compound	symmetry	system	functional	result
chalcopyrite MgGeAs₂	-	As vacancy	r2SCAN with HSE06 band edges	emission FWHM at 300 K for electron capture in charge state 0 0.23 eV
Li2W2O7	P-1	O vacancy, site 2i at 0.08 0.71 0.87	r2SCAN with HSE06 band edges	emission FWHM at 300 K for hole capture in charge state +1 0.75 eV
rhombohedral ordered Mg₀.₅Cd₀.₅Se (011̄8)	R3m	MgCdSe₂-terminated, with MgCdSe₂ beneath, from the bulk band edges	DFT-HSE06	CBM depth below vacuum 4.1 eV
monoclinic InSiSe₃	C2/m	substitutional N on the Se site, 4i position, fractional coordinates 0.14, 0, 0.92	r2SCAN+rVV10 with HSE06 band edges	(+/0) CTL above the VBM 0.09 eV; (+/0) CTL below the CBM 1.16 eV; (0/−) CTL above the VBM 0.23 eV; (0/−) CTL below the CBM 1.03 eV